Compound	Case	Theory	Remark	C_Q (e²qQ/h) of ¹⁷O [MHz]
low-density amorphous InGaZnO4 (5.24 g/cm³)	O atom (bonded to 2 In and 1 Zn at 1.97 to 2.14 Å), defect-free, quenched sample 3	HSE06 on r2SCAN geometries	such values missed their lab check; a learned potential made the glass	-3.87
amorphous In-Ga-Zn-O (In:Ga:Zn = 3:1:1)	O atom (bonded to 2 In, 1 Ga and 1 Zn; to 2 In and 2 Zn without the defect; 2.77 Å from the defect) at interstitial H (charge -1; as a hydroxyl; nearest metals In at 2.7 Å, In at 2.8 Å, In at 2.9 Å, In at 3.0 Å and Zn at 3.1 Å)	HSE06 on r2SCAN geometries	such values missed their lab check; a learned potential made the glass; metals trap two of the electrons, and in HSE06 such forms are almost never as stable as charge +1; includes a lasting rearrangement of the glass	4.34
amorphous oxide of In and Ga in the atomic ratio 1:1	O atom (bonded to 2 In and 1 Ga; 3.11 Å from the defect) at an O vacancy holding one H (charge +1; as H on metal; the missing O was bonded to 4 In; nearest metals In at 2.2 Å, In at 2.3 Å, In at 2.4 Å, In at 2.5 Å and In at 3.7 Å)	LAK on r2SCAN geometries	such values missed their lab check; a learned potential made the glass	5.64